| Crystal | Space group | System | Method | Remark | Result |
|---|---|---|---|---|---|
| ZrS₂I₂ | C2/m, #12 | neutral missing zirconium atom (v_Zr), cell size N_atoms = 30 | r2SCAN+D3(BJ) | - | computed width of the largest electronic gap close to EF 0.543 eV; computed E_LUMO − E_HOMO 0.054 eV |
| CaCoPdGe₂ | I4̄m2, #119 | (100) facet, 4.1 Å slab | DFT-HSE06 | doubtful: it includes the strain energy of another functional's geometry | surface energy 1.16 J/m2 |
| Li2NiIn | F-43m | (110) surface, 6.5 Å film | DFT-PBEsol | - | average DOS within approximately ±0.2 eV of the Fermi level 0.586 states/eV per atom |
| WRhPtNi | I4̄m2, #119 | (100) facet, 9.5 Å slab | rev-vdW-DF2 | - | average DOS within approximately ±0.2 eV of the Fermi level 1.023 states/eV per atom |